Simulation summary

Within r2SCAN+rVV10, RbSnBr3 (R3c) is found to have an energy of formation of -1.3 eV/atom. Within r2SCAN, tetragonal Sr₂MnOsO₆ (I4̄, tetragonal) is found to have an energy of formation of -2.3 eV/atom.